Simulation summary

formula & symmetry & system & theory & remark & result \\
\hline
MnNi3Ga2 & No. 164 & (0001) plane strained biaxially by +1.5%, remaining dimensions unchanged & AM05 & - & mean density of states in a window of roughly ±0.2 eV centred on E_F 0.612 states/eV per atom; near-E_F spin polarization -24.43 %; maximum site-projected spin moment 3.407 Bohr magnetons \\
Rb2KTlI4 & P2/m & - & PET-OMat-S (machine-learned potential) & - & polycrystalline shear modulus in the Voigt-Reuss-Hill approximation 5.00 GPa; Young's modulus E in the Hill approximation 12.87 GPa; Poisson's ratio (Voigt–Reuss–Hill average) 0.288; longitudinal wave velocity of the polycrystalline aggregate 2.076 km/s; v_t (polycrystal) 1.132 km/s; Debye temperature from elastic constants 102.7 K \\
CaZn2GaAl & No. 119 & - & r2SCAN+SOC & - & formation energy per atom -0.36 eV/atom \\
Ga4TeSeS2 & Cm & +2% biaxial strain in the (100) plane, other dimensions held & r2SCAN+D3(BJ) & - & mean nearest-neighbour distance 2.416 angstrom; shortest bond length from Te to its first coordination sphere 2.625 angstrom; longest Te bond length in the first coordination shell 2.644 angstrom \\
NiCuTe & No. 216 & 15 GPa & HSE06 & - & lowest Γ-point phonon frequency excluding acoustic modes (imaginary reported as negative) 154.2 1/cm \\
YV2Sn2 & No. 139 & - & r2SCAN & - & cell volume per atom 20.8 A^3/atom \\
silicon(IV) bromide (SiBr4) & No. 121 & 1 GPa & rVV10 & - & lowest Γ-point phonon frequency excluding acoustic modes (imaginary reported as negative) 54.21 1/cm \\
MnPtNi4 & No. 65 & under uniaxial strain of +1.5% in the [100] direction & HSE12s & - & cell volume per atom 13.5 A^3/atom \\
CaCu & Pm-3m & - & HSE06 & - & mean density of states in a window of roughly ±0.2 eV centred on E_F 0.744 states/eV per atom; average electron speed at the Fermi level 6.324 10⁵ m/s \\
TaNbN2 & No. 25 & - & HSE06 & - & lowest Γ-point phonon frequency excluding acoustic modes (imaginary reported as negative) 129.2 1/cm \\
NiPt2Co & No. 123 & - & vdW-DF2 & doubtful: it includes the strain energy of another functional's geometry & enthalpy of mixing ΔH_mix from the Pm-3m end members Ni3Co and Pt3Co -51.41 meV per atom \\
Si6CSn3Ge2 & No. 5 & - & optB86b-vdW & doubtful: it includes the strain energy of another functional's geometry & formation energy per atom 0.26 eV/atom \\